Simulation summary

formula & system & theory & remark & result \\
\hline
Cl_Ni substitutional defect at the coincidence interface of NiSi$_2$(111) terminated by Si and TiN(111) terminated by N & most open Ni site substituted (one solute per 0.88 nm²), 7:12 commensurate cells, misorientation 10.9°, TiN strains -2.8% and -2.8% & r2SCAN & not checked against measurements; an idealized interface, with no sites tried inside the TiN & solute binding energy relative to a substitutional site in bulk NiSi$_2$, negative if bound -3.86 eV \\
aluminum substituting for nickel at the coincidence interface between Si-terminated NiSi$_2$(111) and Ta-terminated WC-type TaN(0001) & Γ = 1/0.88 atoms/nm², 7:12 interface supercell, twisted by 10.9°, TaN lattice strained -1% and -1% & RPBE & not checked against measurements; an idealized interface, with no sites tried inside the TaN & min E$_{seg}$ vs. substitutional solute in bulk NiSi$_2$ (E$_{seg}$ < 0: segregation favored) -1.14 eV \\